First-principles data

## third transition state in the aqueous cleavage of the Ti-O bond of TiF3-OSi(OH)3 (a cluster model of a silicate of Ti) by H2O2 (keeping its O-O bond), 3 further explicit waters, etchant at 1 mol/L, a path on which the metal first binds the new group; at this point: H transfer
ωB97M-V/SMD//B3LYP-D4 results
Wiberg bond index of the Ti–O bond to the leaving group: 0.40
net atomic charge of the titanium centre from intrinsic atomic orbitals: 1.62 e
partial charge on the leaving oxygen from intrinsic atomic orbital analysis: -0.93 e